Calculated properties

formula, system, method, remark, result
(0001) surface of β-Si3N4 covered by 6.0 NH2 and 6.0 NH per nm², "reaction N-SiHCl2* + NH2 → N-SiHCl(NH2)* + Cl (ligand's substitution by a radical; following N-H* + SiHCl3 → N-SiHCl2* + HCl; the grafted Si is bonded to one NH of the surface), 1.50 nm² cell", RPBE//r2SCAN+rVV10, not checked against measurements; an electron probably moves on adsorption; the surface has already gained unpaired spins, "adsorption energy before reaction, E(adsorbed) − E(separated) -0.60 eV"
α-cristobalite SiO2(101) with a single-silanol density of 4.9 nm⁻², "reaction O-AlMe2* + tBuOH → O-AlMe(OtBu)* + CH4 (co-reactant's ligand exchange; following O-H* + AlMe3 → O-AlMe2* + CH4; the grafted Al is bonded to one O and one OH of the surface), 1.63 nm² cell", r2SCAN+rVV10, not checked against measurements, "E(pre-reaction complex) − E(surface) − E(gas-phase reactant) -1.18 eV; reaction energy from separated reactants to separated products -1.18 eV; ΔE_rxn (separated reactants → separated products, best site found) -2.03 eV; relative energy of the adsorbed product state before desorption (separated reactants = 0) -1.49 eV; E_des of the gas-phase product 0.31 eV"
(111)-oriented Si with 100% of its top-layer atoms carrying one OH apiece, "etch step (*Si)3Si(OH) + HF(g) → (*Si)2SiF(OH) + *SiH (HF breaking the Si-Si back bond), 1.15 nm² cell", r2SCAN+rVV10, not checked against measurements, E_ads = E(surface + reactant) − E(surface) − E(reactant) -0.82 eV; product energy relative to the separated reactants -0.82 eV
H-passivated Ge(001)-(2×1), "reaction Si2H6(g) + H* → Si2H5* + H2(g) (exchange with a surface group; the molecule's Si atom gives one of its own H atoms to the leaving group, and takes the surface's) at a surface Ge atom, 2.56 nm² cell", ωB97M-V//r2SCAN+rVV10 with a CCSD(T) cluster correction, not checked against measurements, "adsorption energy before reaction, E(adsorbed) − E(separated) -0.49 eV; reaction energy from separated reactants to separated products -0.50 eV; energy change from separated reactants to products still adsorbed on the surface -0.57 eV; desorption energy of the gas-phase product 0.07 eV"